Simulation summary

DFT-r2SCAN predicts that NiNaSb₂ [P3̄m1] has a formation energy from the elements of -0.34 eV per atom.
DFT-PBE predicts that Ca2La3Ge3 [P63/mcm] has a calculated VBM–CBM gap of 0.00 eV.
r²SCAN, from the optical spectrum gives Cu₄NaSb₂ [R3̄m] a free-carrier plasma frequency ωp of 4.42 eV.
DFT-r2SCAN predicts that CsBeAs [Imma] (gap: HSE06, wavelength: 589, thickness: 500) has a calculated Kane energy EP of the lowest direct interband transition of 0.24 eV.
r²SCAN with independent particles and HSE06's gap, where absorption reaches 1 per μm predicts that Al₂CaP₂ [P6₃/mmc] (remark: by direct transitions alone, 1.64 eV above the indirect gap) has a photon energy at which the absorption coefficient reaches 1 μm⁻¹ of 2.49 eV.
DFT-r2SCAN gives α-Li₂O a calculated direct band gap of 6.21 eV.
r²SCAN+rVV10 predicts that CsSbO₂ [C2/c] has an electron DOS mass of 2.10 m_0, a minimum directional electron effective mass of 0.95 m_0, a largest principal value of the conduction-band effective mass tensor of 2.27 m_0, a splitting between the lowest and next conduction bands at the conduction band minimum of 1.09 eV, a DOS effective mass md* for holes of 9.88 m_0 and a minimum eigenvalue of the hole effective-mass tensor of 1.39 m_0.
r²SCAN+rVV10 gives SnTlCl₃ [Cmc2₁] a formation energy from the elements of -1.21 eV per atom.
r²SCAN+rVV10, averaged at 300 K predicts that AlGaSe₃ [Cc] has a direction-averaged hole mass of 1.17 m_0.
r²SCAN+rVV10 gives TlNbO3 [R3m] a formation energy from the elements of -2.31 eV per atom.
r²SCAN+rVV10 gives vacancy-ordered double perovskite Cs2PdBr6 [Fm-3m] an atomic volume of 32.7 Å³ per atom.
DFT-r2SCAN gives LuSrTe₂ [R3̄m] an atomic volume of 31.6 Å³ per atom.
Boltzmann equation in PET-MAD, on a structure that the potential relaxed and DFT didn't gives Li₂B₂S₅ [Cmcm] (temperature: 300) a coherence fraction κC/κL at room temperature (MLIP, BTE) of 9 %, a τ_4ph⁻¹/τ_tot⁻¹ for heat-carrying phonons at room temperature (machine-learned potential, Boltzmann equation) of 12 % and a thermal-conductivity-weighted median phonon mean free path at room temperature from the BTE with a machine-learning interatomic potential of 17.1 nm.
r²SCAN, of the electrons alone, at long wavelengths gives WNa₂Se₄ [Pnma] an optical birefringence of 0.099 and a RI of 2.192.
r²SCAN+D4 predicts that HgAlF4 [P-1] has a formation energy from the elements of -3.01 eV per atom.
r²SCAN, of the electrons alone, at long wavelengths predicts that ZrLi₂N₂ [P3̄m1] has a RI of 2.610 and an optical birefringence of 0.549.
DFT-r2SCAN gives SnGaSbO₆ [P312] a calculated direct band gap of 1.93 eV.
r²SCAN, of the electrons alone, at long wavelengths gives KCa4As3 [P4/mmm] an optical birefringence of 0.104 and a RI of 2.413.
DFT-r2SCAN gives Cu₂BaKAs₂ [P3̄m1] (wavelength: 633, thickness: 10) a CIELAB yellow-blue coordinate b* of 7, a C* of 19, an α_sol (flat surface) of 61 %, a visible light transmittance of a film 10 nm thick of 73 %, a width of the photon-energy range with indefinite permittivity of 0.33 eV and a polarised reflectance contrast ΔR at 633 nm of 21 points.
DFT-PBEsol gives InPdY₂ [Fm3̄m] an atomic volume of 23.4 Å³ per atom.
DFT-r2SCAN gives GaZrRh₂ [Fm3̄m] a calculated VBM–CBM gap of 0.00 eV.
r²SCAN+rVV10 predicts that BiSeCl [Pnma] has an εs of 23.4.
DFT-r2SCAN gives ordered Rb₀.₇₅Na₀.₂₅F [R3̄m] an εs of 6.8.
r²SCAN+rVV10 gives Ga₂CsI₇ [C2] a dn_avg/dP of 123.38 10⁻³ per GPa, a maximum stress-optic coefficient of 42.6 per TPa, a maximum acousto-optical figure of merit n⁶p²/(ρv³) for longitudinal sound waves of 335.9 10⁻¹⁵ s³/kg and a largest Brillouin scattering figure of merit n⁷p²/ρv of 1255.8 10⁻⁹ m² s/kg.
DFT-r2SCAN predicts that CdAc₂O₄ [P2₁/c] has an atomic volume of 17.8 Å³ per atom.
DFT (LDA) gives TcW₄ [I4/m] a reflectivity at 58.4 nm (TDDFT) of 44.2 %, a reflectivity at 30.4 nm (TDDFT) of 1.15 %, a TD-DFT optical penetration depth δp at λ = 58.4 nm of 5.3 nm and a TD-DFT optical penetration depth δp at λ = 30.4 nm of 12.6 nm.
DFT-r2SCAN gives AcGaH [Cmcm] a magnetization M of 0.00 μB per atom.
r²SCAN, of the electrons alone, at long wavelengths gives Bi₂O₃ [P3̄m1] a RI of 2.770 and an optical birefringence of 0.031. In experiments on Bi2O3 (monoclinic, P21/c), the refractive index is 2.45 (at 589 nm, only one index listed).
r²SCAN+rVV10 predicts that Ba₂NO₆H₃ [P6̄2m] has an εs of 8.4.
DFT-r2SCAN gives Ca₂BN₅ [C2/m] a formation energy from the elements of -0.84 eV per atom.
DFT-r2SCAN gives TiPdGe [Pnma] a localized surface plasmon resonance quality factor −ε1/ε2 at 250 nm of 0.14, a R at 250 nm of 43 %, a visible light transmittance of a film 10 nm thick of 21 % and a polarised reflectance contrast ΔR at 250 nm of 3 points.
r²SCAN+rVV10 predicts that palladinite (PdO) has a formation energy from the elements of -0.61 eV per atom. Experimentally, it has a formation enthalpy of -112.6 kJ/mol (298 K).